LAK on r²SCAN geometries run on amorphous form of InGaZnO4, O atom (bonded to 3 Ga at 1.87 to 1.98 Å), defect-free, quenched sample 8 (remark: such values missed their lab check; a learned potential made the glass) finished: C_Q(¹⁷O) = 3.03 MHz